orthorhombic B₄PAsSb₂ (space group Pmm2), selenium substitutional on arsenic (SeAs), 1/8 substitution
functional: HSE06 hybrid DFT
calculated largest gap near E_F: 0.726 eV
calculated electronic gap between occupied and empty levels: 0.000 eV

orthorhombic SnGeO₄ (space group Pmmm), antimony substitutional on tin (SbSn) (site 2 of 2), 1/6 substitution
functional: r2SCAN+SOC
calculated largest gap near E_F: 1.246 eV
calculated electronic gap between occupied and empty levels: 0.000 eV